[HISS] threefold-coordinated Si atom (O_3≡Si•) near the interface of SiO2 on Si(001) (model 2), 2.6 Å into the amorphous SiO2 from interface 1, total charge 0, reaction: Si-H + H2S → Si-SH + H2 (remark: one path at one site in one model; not checked against measurements): initial-state energy EIS referenced to the isolated neutral passivated dangling bond and H2S(g) = 0.15 eV, final-state energy minus the summed energies of the separate neutral passivated site and gas-phase H2S molecule = 0.34 eV